Within MACE-MPA-0 (machine-learned potential), MgO6SiY2 (space group R-3) is found to have a Voigt–Reuss–Hill shear modulus of 75.44 GPa, a Young's modulus (Voigt–Reuss–Hill average) of 193.9 GPa, a stiffness matrix element C11 of 287.8 GPa, a stiffness matrix element C12 of 105.6 GPa, a stiffness matrix element C13 of 61.23 GPa and a stiffness matrix element C33 of 320.4 GPa.